Computed values

VWRh4 (P2/m)
functional: HISS+SOC
remark: doubtful: it includes the strain energy of another functional's geometry
ΔH<sub>mix</sub> relative to WRh<sub>2</sub> (I4/mmm) and VRh<sub>2</sub> (I4/mmm): -23.85 meV per atom